intermetallic Pd4Au3(010) surface (#71), thickness t = 9.9 Å
functional: HSE06 hybrid DFT
calculated band gap: 0.00 eV

In6TeS2Se3 (Cm)
functional: rVV10
volume: 30.7 Å³ per atom

Al7As6Sb (#160), neutral Va_As (site 6 of 6), 42-atom supercell, elemental reference states
functional: r²SCAN+D4
remark: doubtful: it includes the strain energy of another functional's geometry
formation energy: 4.36 eV

Cs2ScCoBr6 (cesium scandium cobalt bromide) (#164), (10-10) face, thickness t = 6.6 Å
functional: DFT (PBEsol)
electron affinity: 2.33 eV

MnHfF6 (manganese hafnium fluoride) (#148)
functional: DFT (PBEsol)
remark: doubtful
mean electron effective mass: 2.04 electron masses

Ni3GeSi2 (#11), neutral Ge_Ni (next to 2 Ge, 4 Ni and 4 Si), 24-atom host supercell
functional: DFT (PBEsol)
density of states within about 0.4 eV of the Fermi level: 0.376 states/eV per atom

La4SnSe3 (I4/mmm), Ti substituting for Sn, 1 in 4
functional: DFT (PBEsol)
substitution energy: 4.07 eV

LaSnSe (lanthanum tin selenide) (#129), (100) face, thickness t = 16.7 Å
functional: r2SCAN meta-GGA
mean distance to the nearest neighbour: 2.948 Å
distance between the film's outermost nuclei: 15.04 Å
shortest distance between two atoms: 2.807 Å

Al2Ga4N5P (#8), neutral Va_N (site 4 of 5), 36-atom host supercell
functional: HSE06 hybrid DFT
calculated widest gap near the Fermi level: 0.881 eV
calculated gap between filled and empty levels: 0.000 eV

Nb4V2C3 (niobium vanadium carbide) (#157)
functional: MACE-MPA-0 (machine-learned potential)
elastic constant C44: 51.50 GPa
Poisson's ratio (Hill average): 0.359
longitudinal speed of sound in a polycrystal: 6.763 km/s
transverse speed of sound in a polycrystal: 3.171 km/s
elastic Debye temperature: 451.2 K

ordered Hf0.6Zr0.4S1.2Se0.8 (#156), neutral O_i, 45-atom supercell, elemental reference states
functional: HSE06+D3(BJ)
remark: doubtful: it includes the strain energy of another functional's geometry
formation energy: -1.73 eV

intermetallic Sc3Co2Pd (#123)
functional: SevenNet-0 (machine-learned potential)
formation energy: -0.58 eV per atom

Zr2Ti2NbN5 (R3m), neutral Nb-on-Zr antisite (site 2 of 2), 40-atom cell
functional: r²SCAN+SOC
remark: doubtful: the cells may differ in a second way, such as a distortion that only some of them made, so their differences needn't come from the stated change
density of states within about 0.4 eV of the Fermi level: 0.377 states/eV per atom

Rb2Te5 (rubidium telluride) (#12), (110) face, thickness t = 13.5 Å
functional: GW (G0W0@r²SCAN)
calculated smallest direct gap: 2.081 eV

Si2N2O (#36), Au_Si, site fraction 1/16
functional: BLYP
net spin moment of the cell: 1 μB
largest spin moment on one atom: 0.329 μB

MgZn2S3 (magnesium zinc sulfide) (#119), neutral Va_S (next to 4 Zn), 30-atom host supercell
functional: r2SCAN meta-GGA
mean outward shift of the defect site's first shell of neighbours: -0.240 Å
largest shift of a host atom: 0.508 Å

intermetallic AgCu4Al3 (#156)
functional: SevenNet-0 (machine-learned potential)
formation energy: 0.00 eV per atom

intermetallic Pd5Al2(001) surface (#15), thickness t = 10.7 Å
functional: HSE06 hybrid DFT
calculated band gap: 0.00 eV

chalcopyrite InCuS2 (#122), Ta_Cu, site fraction 1/8
functional: r²SCAN+D3(BJ)
remark: doubtful: the moment doesn't fit the electron count, so bands are partly filled on this k-mesh
calculated gap between filled and empty levels: 0.000 eV

intermetallic LaIrZn (#187)
functional: PET-OMat-S (machine-learned potential)
volume: 22.3 Å³ per atom

intermetallic NbIr(100) surface (#51), thickness t = 20.5 Å
functional: r2SCAN meta-GGA
surface energy: 2.26 J/m²

In4AlAsSb4 (Imm2), (010) surface, 9.0 Å film
functional: vdW-DF
ionization potential: 4.55 eV

TaCo2B4 (tantalum cobalt boride) (#71)
functional: PET-OMat-S (machine-learned potential)
volume: 8.5 Å³ per atom

Cr2Ag2SiS6(010) surface (#12), thickness t = 15.4 Å
functional: r2SCAN meta-GGA
remark: not the ground state
mean distance to the nearest neighbour: 2.327 Å
distance between the film's outermost nuclei: 13.77 Å
shortest distance between two atoms: 2.265 Å

Ga6P4AsSb (#156), neutral Va_P (site 4 of 4), 36-atom supercell, elemental reference states
functional: DFT (PBEsol)
remark: doubtful
formation energy: 3.28 eV

NiAl8 (I4/mmm), Ga substituting for Al (next to 11 Al and 1 Ni), 1 in 24
functional: WC
density of states within about 0.4 eV of the Fermi level: 0.415 states/eV per atom

CeNiZn (P-62m)
functional: HSE06 hybrid DFT
density of states within about 0.2 eV of the Fermi level: 0.841 states/eV per atom

Au2SbTe(11-20) surface (#166), thickness t = 4.0 Å
functional: r2SCAN meta-GGA
remark: doubtful
density of states within about 0.2 eV of the Fermi level: 0.376 states/eV per atom

MoSi2-type AlCr2, Be_Al, dopant: Be, 11.1%
functional: HSE06 hybrid DFT
density of states within about 0.4 eV of the Fermi level: 0.471 states/eV per atom

YSc2N3 (P-3m1), Al substituting for Sc, 1 in 8
functional: TPSS
remark: doubtful: it includes the strain energy of another functional's geometry
substitution energy: 2.54 eV

intermetallic Mg4La2PtCu(010) surface (#38), thickness t = 10.8 Å
functional: r2SCAN meta-GGA
mean distance to the nearest neighbour: 2.772 Å
distance between the film's outermost nuclei: 8.811 Å
shortest distance between two atoms: 2.655 Å

Mg6IrPd2 (P-3m1), (0001) surface, 8.5 Å film
functional: DFT (PBEsol)
remark: doubtful
density of states within about 0.2 eV of the Fermi level: 0.416 states/eV per atom